Simulation summary

When the (110) facet of Ba$_{2}$Sr$_{8}$Mg (C2/m, no. 12) (18.2 Å thick film) is calculated with r2SCAN+SOC, the DOS within ~0.2 eV of E$_{F}$ is 1.351 states/eV per atom.
When the (10-10) surface of Ni3Sn (P63/mmc) (4.5 Å film) is calculated with WC, the DOS within ~0.2 eV of E$_{F}$ is 1.696 states/eV per atom.
We ran PBEsol on Mg$_{2}$HfGa$_{5}$ (I4/mmm, no. 139) and found that its DOS within ~0.2 eV of E$_{F}$ is 0.341 states/eV per atom, its VRH shear modulus G is 33.63 GPa, its VRH-averaged elastic modulus E is 88.22 GPa, its C$_{11}$ is 131.4 GPa, its C$_{12}$ is 47.07 GPa and its C$_{13}$ is 53.81 GPa.
When the (101) facet of L10 VIr (P4/mmm, no. 123) (4.4 Å thick film) is calculated with MS-PBEl (remark: doubtful), the DOS within ~0.2 eV of E$_{F}$ is 1.161 states/eV per atom.
When L21 TaCo$_{2}$Ga is calculated with HSE06, the DOS within ~0.2 eV of E$_{F}$ is 0.154 states/eV per atom, the spin polarization P close to the Fermi level is 67.72 % and the maximum site-projected spin moment is 1.323 μ_B.
When the (100) facet of MoRh$_{4}$Pt$_{4}$ (I4/mmm, no. 139) (4.1 Å thick film) is calculated with r²SCAN, the DOS within ~0.2 eV of E$_{F}$ is 1.750 states/eV per atom.
We ran r²SCAN on Bi$_{2}$CuO$_{4}$ (I4/mmm, no. 139) and found that its DOS within ~0.2 eV of E$_{F}$ is 0.127 states/eV per atom.
We ran LDA on V$_{3}$Cu (Cmmm, no. 65) and found that its DOS within ~0.2 eV of E$_{F}$ is 0.944 states/eV per atom and its mean Fermi velocity ⟨v$_{F}$⟩ is 3.169 10⁵ m/s.
We ran SCAN+rVV10 on the (100) facet of HfTi$_{3}$P$_{2}$ (I4mm, no. 107) (5.4 Å thick film) and found that its DOS within ~0.2 eV of E$_{F}$ is 1.298 states/eV per atom.
When the (100) facet of ZrPd$_{2}$Al$_{5}$ (I4/mmm, no. 139) (8.2 Å thick film) is calculated with HSE06, the DOS within ~0.2 eV of E$_{F}$ is 0.339 states/eV per atom.
When a film, in (10$\bar{1}$1) orientation, of RuRh (~9 Å thick ({20-21} of the parent hexagonal lattice), outermost Rh replaced by Co) is calculated with PBEsol, the DOS within ~0.2 eV of E$_{F}$ is 1.316 states/eV per atom, the spin polarization P close to the Fermi level is -16.84 % and the maximum site-projected spin moment is 1.854 μ_B.
We ran HSE06 on the (100) facet of YRh$_{2}$B$_{2}$C (I4/mmm, no. 139) (5.6 Å thick film) and found that its DOS within ~0.2 eV of E$_{F}$ is 0.231 states/eV per atom.
We ran r²SCAN on the (11$\bar{2}$0) facet of BaCa$_{2}$Mg$_{2}$In$_{2}$ (R$\bar{3}$m, no. 166) (12.7 Å thick film) and found that its DOS within ~0.2 eV of E$_{F}$ is 0.710 states/eV per atom.
When Ti3In (Pm-3m) is calculated with vdW-DF3-opt2, the DOS within ~0.2 eV of E$_{F}$ is 1.089 states/eV per atom.
We ran PBEsol+D3(BJ) on the (001) facet of NaCl-type GaP (7.6 Å thick film) and found that its DOS within ~0.2 eV of E$_{F}$ is 0.551 states/eV per atom.
When the (110) surface of Sr2AgGa (P4/mmm) (10.8 Å film) is calculated with v2-sregTM (remark: doubtful), the DOS within ~0.2 eV of E$_{F}$ is 0.696 states/eV per atom.
We ran PBEsol on a (110) film of Sr2PdCuAs4 (about 8 Å thick (on the ordered crystal's own axes), with Pt for the outermost Pd) and found that its DOS within ~0.2 eV of E$_{F}$ is 0.452 states/eV per atom.
When a film, in (001) orientation, of NbRh (~11 Å thick, outermost Nb replaced by Zr) is calculated with r²SCAN, the DOS within ~0.2 eV of E$_{F}$ is 0.819 states/eV per atom.
When the (100) facet of Sr$_{3}$Au$_{2}$In$_{7}$ (C2/m, no. 12) (15.0 Å thick film) is calculated with HSE06 (remark: doubtful), the DOS within ~0.2 eV of E$_{F}$ is 0.397 states/eV per atom.
When the (100) facet of Sr$_{2}$Ti$_{2}$AsSbOF$_{2}$ (I4mm, no. 107) (6.1 Å thick film) is calculated with r²SCAN, the DOS within ~0.2 eV of E$_{F}$ is 0.421 states/eV per atom.
When the (010) surface of Mo3CoNi2Si3 (Imm2) (6.1 Å film) is calculated with MS-B86bl, the DOS within ~0.2 eV of E$_{F}$ is 0.660 states/eV per atom.
We ran HSE06 on the (101) facet of Ag$_{2}$Zn$_{2}$Sn (P4/mbm, no. 127) (10.7 Å thick film) (remark: doubtful) and found that its DOS within ~0.2 eV of E$_{F}$ is 0.237 states/eV per atom.
We ran PBEsol on the (001) facet of LaIrIn$_{2}$ (Cmcm, no. 63) (16.3 Å thick film) and found that its DOS within ~0.2 eV of E$_{F}$ is 0.581 states/eV per atom.
We ran r2SCAN+D3(BJ)-ATM on the (100) surface of Mg4PtCu (I422) (6.4 Å film) (remark: doubtful) and found that its DOS within ~0.2 eV of E$_{F}$ is 0.380 states/eV per atom.